According to r2SCAN, verbeekite (palladium diselenide) (at 300 K) has a median speed (heat carriers along the best direction) of 1.5 km/s and a median lifetime (heat carriers along the best direction) of 24 ps.

According to HSE06 + SOC, Li3RhH4 in Cmcm has a undoped Seebeck coefficient (600 K) of -158 μV/K and a undoped Seebeck coefficient (900 K) of -92 μV/K.

At the r2SCAN level, lutetium nickel borocarbide in I4/mmm shows a phonon energy below which half of the resistivity at 77 K lies of 14 meV.

At the r2SCAN level, Ba2CaB6O12 in R-3c shows an energy above hull of 0.0 meV/atom, a cohesive energy of 6.60 eV/atom and a density of 3.61 g/cm³.